{"compound": "B20 NiSi", "space_group": "P2₁3, cubic", "system": "Al_Si, substituted fraction x = 1/16", "method": "r2SCAN", "remark": "doubtful: the average over energy may be far from the value at the Fermi level itself, and can even change the other way", "DOS within ~0.4 eV of E_F [states/eV per atom]": 0.305}
{"compound": "ZrTiSn", "space_group": "P4/nmm, tetragonal", "system": "Ta_Zr, substituted fraction x = 1/8", "method": "r2SCAN", "length of lattice vector a [Å]": 3.996, "lattice parameter c [Å]": 7.761, "average distance from the dopant site to its 5 nearest neighbors [Å]": 2.893, "relative variation of the volume per atom [%]": -1.447}